[r2SCAN + Boltzmann transport] B19 MoIr (remark: this method missed its lab check; the phonons aren't converged): a-axis phonon-limited resistivity at 295 K = 11.2 μΩ-cm, phonon-limited electrical resistivity along b at 295 K = 11.3 μΩ-cm, phonon-limited electrical resistivity along c at 295 K = 11.3 μΩ-cm, directionally averaged electron-phonon resistivity at 295 K = 11.3 μΩ-cm
[HSE06 ΔSCF on r2SCAN+rVV10 geometries] a-InGaZnO4 functionalized with OH at 6.9 groups/nm², surface O atom (bonded to Ga and In; accepting an H bond from N; 0.4 Å below the adsorbate-free surface's top heavy atom) beside reacted Ta(NMe2)5 (turned into C10H31N5Ta (with H from the slab, on Ga and O)), θ = 0.86 nm⁻² (remark: its lab check passed, but had no case like this; one small patch, and a learned potential made the glass; the surface is metastable, as it has a lower form; other products may be lower): O 1s core-electron binding energy (CEBE) from the adsorbate-free substrate's vacuum level on a scale anchored to one measured line = 534.23 eV, ΔBE(O 1s) vs. the substrate peak = -0.30 eV
[RPBE] 6.7 F atoms per nm² between two CsCl-type RuSi(110) crystals, layers listed bottom to top, close-packed directions aligned (remark: the same calculation in r2SCAN missed its lab check; an idealized interface; the parted faces rebuild; a lower structure may exist): separation energy per unit area at the weakest plane = 1.33 J/m2
[RPBE] diffusion of the interstitial Cu along the Σ3 (112)[1-10] symmetric tilt grain boundary in rock-salt TiN (remark: not checked against measurements): point-defect segregation energy from bulk TiN (negative if exothermic) = -5.76 eV
[a collision-limit estimate on ωB97M-V//PBE0-D3(BJ)] the gas-phase reaction Si(NC4H8)(OMe)3 → Si(OMe)3 + NC4H8, NC4H8: pyrrolidino (remark: not checked against measurements): log10 of the upper-bound first-order rate constant (s⁻¹) in the high-pressure limit at 200 °C = -27.5, log10 of the upper-bound first-order rate constant (s⁻¹) in the high-pressure limit at 300 °C = -19.2, log10 of the upper-bound first-order rate constant (s⁻¹) in the high-pressure limit at 400 °C = -13.3
[RPBE] Si (Fd-3m), ordered alloy with Ge on 1 of 16 Si sites, neutral Si15Ge cell of symmetry F-43m, in shear on (111) along [11-2], other stresses relaxed (remark: not checked against measurements; earlier instabilities weren't tested): ideal shear strength (first maximum of the true stress) = 7.62 GPa, engineering shear strain γ at the ideal shear strength = 31.5 %, Δτ_ideal/τ_ideal(pure host) = -2.3 %
[scalar-relativistic PBE0] an isolated pair of neutral Si and Sn atoms, lowest electronic state found, relative to the separate atoms (remark: not checked against measurements): energy relative to the separated atoms at R = 1.3 Å = 30.99 eV, energy relative to the separated atoms at R = 1.4 Å = 20.34 eV, energy relative to the separated atoms at R = 1.5 Å = 12.99 eV, energy relative to the separated atoms at R = 1.6 Å = 7.875 eV, energy relative to the separated atoms at R = 1.8 Å = 1.932 eV, energy relative to the separated atoms at R = 2 Å = -0.949 eV
[PBE0-D3(BJ)//ωB97X-D3(BJ)] gaseous TaCl3⁻, quartet, anion of: tantalum trichloride (remark: a ground state's spin is unsure): electronic energy difference E(doublet) − E(quartet) = 0.31 eV
[ωB97M-V//ωB97X-D3(BJ)] the gas-phase dissociative ionization e⁻ + MeOCH2CH2OMe → CH3OCH2CH2O + CH3⁺ + 2 e⁻, parent molecule: 1,2-dimethoxyethane: 0 K thermochemical limit for the reaction = 13.19 eV
[rev-vdW-DF2] one Mg atom on free-standing monolayer 1H-TaS2 with O in place of one S of the upper face, where it lands from below (remark: the same calculation in r2SCAN+rVV10 missed its lab check): z coordinate relative to the sheet's mid-plane = -2.83 Å
[DFT (LDA)] parallel MoS2 bilayer whose stacking order changes from AbA BcB to AbA CaC as one layer slides over the other, at 2 GPa vertical pressure, sites listed from the bottom up, capitals for anions (remark: not checked against measurements): C11 (2D, monolayer) = 146.7 N/m, C12 (2D, monolayer) = 33.5 N/m
[HSE06 on r2SCAN geometries] hexagonal TaN (P-6m2), cobalt diffusing by the vacancy mechanism, substitutional on the Ta site, paired with V_Ta (remark: not checked against measurements; a hybrid on so coarse a k-mesh is unreliable in a metal; activation energies built on it missed their lab check): activation energy for migration within the (001) plane = 3.15 eV
[RPBE] Cu segregant at the Al-terminated Mo(110)/α-Al2O3(0001) coincidence interface, A = 0.77 nm² per solute, coincidence lattice of 11:4 surface meshes, azimuthal rotation 7.1°, Al2O3 strained by 2.4% and -3.9% (remark: not checked against measurements; an idealized interface, with no sites tried inside the Al2O3; the cell's two interfaces act on each other across the thin layer): E_seg at the most favorable segregation site, relative to a substitutional site in bulk Mo (negative if bound) = -1.18 eV
[rev-vdW-DF2] CHC(C)NH2* → CC(C)NH2* + H* on Co(0001) (remark: this method missed its lab check): Ea from the adsorbed reactant = 0.64 eV
[DFT-HSE06] monoclinic ZrO2 (P21/c), oxygen divacancy (VO–VO), lowest formation energy configuration for each q (remark: not checked against measurements): relaxation volume ΔV_rel of the -1 charge state, Fermi energy at the valence band edge = -1.3 Å³, defect relaxation volume in charge state -1 at EF = E_CBM = -0.7 Å³
[RPBE//r2SCAN+rVV10] bare Cu(111) following bromine adsorption, 6.1 × 10¹⁴ cm⁻² Br added, removal of one surface atom as CuBr2(g), A = 0.66 nm² per surface cell (remark: not checked against measurements; an upper bound): lowest removal energy found among the sites, with any ligands supplied by the surface = 2.90 eV
[rev-vdW-DF2] bare wurtzite ZnO(10-10), ordered monolayer of the thiol C18H38S (R-SH → RS* + H*, R = octadecyl, H* on a surface anion), coverage 2.98 molecules nm⁻², 1 per surface cell (remark: not checked against measurements): grafting energy per molecule from the vapour onto the ungrafted surface (favourable when negative) = -3.32 eV, reaction energy per unit area relative to the uncoated surface and gas-phase molecules (negative = favorable) = -9.9 eV/nm²
[a collision-limit estimate on ωB97M-V//PBE0-D3(BJ) with Lindemann falloff] gas-phase reaction CH3NCH2 → CH2NCH2 + H (remark: not checked against measurements): log k upper limit (base 10, k in s⁻¹) at 300 °C and 100 Pa N2 = -17.0
[LAK on r2SCAN geometries] a-InGaO (In:Ga = 3:1), O atom (bonded to 2 In and 1 Ga; 3.29 Å from the defect) at an O vacancy (charge 0; the missing O was bonded to 1 In and 2 Ga; nearest metals Ga at 2.0 Å, In at 2.0 Å, Ga at 2.7 Å, Ga at 3.2 Å and In at 3.5 Å) (remark: such values missed their lab check; a learned potential made the glass): oxygen-17 quadrupolar coupling C_Q = 5.79 MHz
[PBEsol on r2SCAN geometries] interstitial Ru atom in a-SiOₓ (x = 1.5), Fermi energy at midgap (remark: not checked against measurements; the glass is a bond-switching model): lowest-energy charge state = 0.00 e
[HSE06 on r2SCAN geometries] cubic GaAs (F-43m), Mg_Ga at the As-core Lomer edge dislocation, Burgers vector 1/2⟨110⟩, line along ⟨110⟩, glide plane (001), core structure: 5/7 ring, one defect per 16.0 Å of line (remark: the same calculation in r2SCAN missed its lab check in Si; includes the potential of a charged line, which depends on the cell; the crystal between the cell's cores is strongly sheared): Eb to the dislocation (q = -1, Eb > 0 attractive) = 1.25 eV
[r2SCAN+rVV10] free-standing (111) slab of monoclinic (P21/c) HfO2 with 5 cation layers, O → 2 F substitution, 1 per 49 Å² on each side (remark: not checked against measurements): surface stress component parallel to the 7.26 Å lattice vector (positive = tensile) = 4.36 N/m, surface stress τ transverse to the 7.26 Å unit-cell edge (τ > 0 tensile) = 2.48 N/m, abs. shear surface stress (along the 7.26 Å cell axis) = 0.88 N/m
[LAK + Landauer transport] the fcc Ir(111) / 3 atomic planes of Ta-terminated rock-salt TaN(111) / fcc Ir(111) junction, listed from the bottom up, matched at 4:3:4 surface cells, strained by up to 0.7%, each crystal's close-packed rows turned from the last one's by 30° then 30°, the two leads aligned (remark: the same calculation in r2SCAN missed its lab check on sharp joins of pure metals; an idealized interface): specific resistance = 0.950 fΩ m², average probability of electron reflection = 63.8 %, area-normalized Landauer conductance = 0.6710 ×10¹⁵ S/m²
[transition-state theory on HSE06-D3(BJ)//r2SCAN+rVV10] a-Si3N4 surface bearing 4.3 NH2 groups and 4.3 NH groups per nm², acetylacetone (enol) adsorbed, slab cell with a surface area of 1.16 nm² (remark: not checked against measurements; one patch of a glass that a learned potential made; the slab has a lower form): Arrhenius E_des for intact molecular desorption at 250 °C = 0.64 eV, log10 of the molecular desorption rate constant in s⁻¹ at 150 °C = 9.7, log10 of the molecular desorption rate constant in s⁻¹ at 250 °C = 11.2, log10 of the molecular desorption rate constant in s⁻¹ at 350 °C = 12.2, log10 of the molecular desorption rate constant in s⁻¹ at 450 °C = 12.9
[optB88-vdW//rev-vdW-DF2] Ni(CH2CHCH2)(CH2CCH2)* → Ni(CH2CHCH2)* + CH2CCH2* on Ni-terminated δ-Ni2Si(100) (lattice parameters b < a < c) (remark: this method puts whole depositions too far uphill): reaction energy E_rxn, non-interacting separate adsorbates = 0.11 eV
[DFT-r2SCAN] hexagonal WC (P-6m2), WC-type crystal, [2-1-10] tensile test, cell otherwise free to relax: length of the most stretched W–C bond at 27.5% tensile strain = 2.404 Å, length of the most stretched W–C bond at 30% tensile strain = 2.418 Å
[ωB97X-D3(BJ)] gaseous SiCpH3, name: (cyclopentadienyl)silane: shortest Si–C bond length (central atom to ligand) = 1.895 Å, maximum centre-to-ligand Si–C distance = 3.498 Å, centre-to-ligand Si–H distance = 1.488 Å, minimum cyclopentadienyl–silicon–hydrogen angle = 83 deg, largest Cg–Si–H angle (Cg = Cp ring centroid) = 121 deg, smallest ∠(H–Si–H) = 108 deg
[r2SCAN-D4//ωB97M-V] the gas-phase reaction W(OtBu)6 → W(OH)(OtBu)5 + Me2C=CH2 (remark: not checked against measurements): one-step activation enthalpy at 298 K = 178.6 kJ mol⁻¹
[scalar-relativistic r2SCAN] isolated neutral S–Sc atom pair, lowest-energy state found, separate α and β spatial orbitals: expectation value of the total spin-squared operator S² at r = 0.15 Å = 0.79, expectation value of the total spin-squared operator S² at r = 0.2 Å = 0.77, expectation value of the total spin-squared operator S² at r = 0.25 Å = 0.75, expectation value of the total spin-squared operator S² at r = 0.3 Å = 3.75, expectation value of the total spin-squared operator S² at r = 0.35 Å = 3.75, expectation value of the total spin-squared operator S² at r = 0.4 Å = 0.77
[transition-state theory on RPBE//r2SCAN+rVV10] NiSi(010) surface without adsorbates (Pnma indexing, shortest axis b), etch step SF6(g) → 2 F (each on 1 Si) + SF4 (on 1 Ni), where the SF4 is held only through its F, with no bond from its S to the surface (SF6 breaking its S-F bond), A = 1.13 nm² per surface cell (remark: not checked against measurements; a structure isn't fully relaxed; the surface is metastable, as it has a lower form): base-10 logarithm of the forward rate per unoccupied site in s⁻¹, from the gas at 1 Torr, 25 °C = -3.3, base-10 logarithm of the forward rate per unoccupied site in s⁻¹, from the gas at 1 Torr, 250 °C = -0.2, base-10 logarithm of the forward rate per unoccupied site in s⁻¹, from the gas at 1 Torr, 600 °C = 1.7
[DFT-r2SCAN] alpha-Ga2O3 (R-3c), gadolinium replacing gallium (GdGa): Q_Bader(Gd), q = 0 = 2.17 e
[DFT-r2SCAN] a Si dangling bond (backed by two Si and one Ge) near the interface of HfO2/SiO2 on Si0.5Ge0.5(001) strained to Si, 0.6 Å into the Si0.5Ge0.5 from interface 4, the lower (001) face of Si0.5Ge0.5 against SiO2, total charge 0, reaction: Si• + H2 → Si-H + H (remark: one path at one site in one model; the released atom ends up bonded, not free; the products have a lower arrangement; the same calculation in HSE06 missed its lab check): activation energy for the reverse reaction, Ea,r = 0.78 eV, energy difference between final and initial states, E_f − Ei = 0.22 eV